First-principles data

Calculations on PtPd4NiSi3 (Pm) with DFT (PBE) (remark: doubtful: it includes the strain energy of another functional's geometry) yield an energy of formation of -0.59 eV/atom.
Calculations on a free-standing 2D crystal of MoTe2 (biaxial strain ε_∥ = +4%) with PET-OMat-S (machine-learned potential) yield a lowest optical phonon at the zone centre (negative if imaginary) of 110.3 cm⁻¹.
Calculations on InAlO3 (C2/m) (uniaxially strained by +4.5% along [001]) with DFT (PBEsol) yield a longest distance from Al to its first shell of neighbours of 1.825 Å and a mean transverse strain of -1.387 %.
Calculations on BiOBr (Pnma) ((001)-plane biaxial strain: +0.75%) with r2SCAN+D4 yield a theoretical smallest direct gap of 3.311 eV. Experimentally, unstrained BiOBr (P4/nmm) has a smallest direct gap of 3.0 eV (293 K, optical absorption).
Calculations on CdZnSSe (P3m1) (+1% biaxial strain in the (0001) plane) with DFT (PBE) (remark: without LO-TO splitting) yield a top optical phonon of 277 cm-1.
With DFT (PBE), we obtain for ZnSiN2 (P3m1) (remark: doubtful: it includes the strain energy of another functional's geometry) an energy of formation of -0.44 eV/atom.
Calculations on LiBiO3 (R-3c) with DFT (PBEsol) yield a lowest optical phonon at the zone centre (negative if imaginary) of -168.8 cm⁻¹.
With DFT (PBEsol), we obtain for Ta2SiGe (Pmm2) (uniaxially strained by +1% along [010]) a longest distance from Ta to its first shell of neighbours of 3.159 Å and a mean transverse strain of -0.412 %.
With DFT (PBEsol), we obtain for CaPbZr2O6 (P4mm) (remark: doubtful) a hole mass (harmonic mean over directions) of 1.039 m_e.
Calculations on FeNiP2Br2 (Pm) ((001)-plane biaxial strain: -1.2%) with PET-OMat-S (machine-learned potential) (remark: doubtful: it relaxed to a cell whose proportions differ from the given one's by over 8%) yield a volume of 17.7 Å³/atom.
Calculations on YAgO3 (P63cm) (P = 4 GPa) with DFT (PBE) yield a theoretical band gap of 0.00 eV.
Calculations on Sr2LaFeO6 (R-3) with MS2 yield a net moment of 0.30 μB/atom.
Calculations on Cd5OSe4 (I4/mmm) with MACE-MPA-0 (machine-learned potential) yield a bulk modulus of 55 GPa.
With DFT (PBEsol), we obtain for Sr5Si3 (I4/mcm) a density of states within about 0.4 eV of the Fermi level of 0.485 states/eV per atom.
Calculations on Pb2ZrTiO6 (Amm2) (P = 10 GPa) with DFT (PBEsol) yield a longest distance from Zr to its first shell of neighbours of 2.205 Å and a change in volume of -6.711 %.
Calculations on Pd4SiGe3 (R3) with DFT (PBE) yield a density of states at the Fermi level of 0.333 states/eV per atom.